{"formula": "Cu2Ni3Sn2", "sg": "#8", "xc": "MACE-MPA-0 (machine-learned potential)", "E_f [eV/atom]": 0.0}
{"formula": "Sr2Pd2In3", "sg": "C2/m", "case": "Cd substituting for In (4-fold site), 1 in 12", "xc": "vdW-DF2", "DOS near EF (about ±0.4 eV) [states/eV per atom]": 0.521}
{"formula": "Ni2CuAl4 (11-20) surface", "sg": "#160", "case": "slab thickness = 6.9 Å", "xc": "LDA", "DOS near EF (about ±0.2 eV) [states/eV per atom]": 0.553}
{"formula": "NbRu3Al2", "sg": "#123", "case": "Zn substituting for Al, site fraction 1/8", "xc": "r2SCAN", "length of lattice vector a [angstrom]": 3.078, "lattice parameter c [angstrom]": 8.995, "avg. dopant–NN distance (14 neighbors) [angstrom]": 2.807, "relative change in mean atomic volume [%]": 0.017}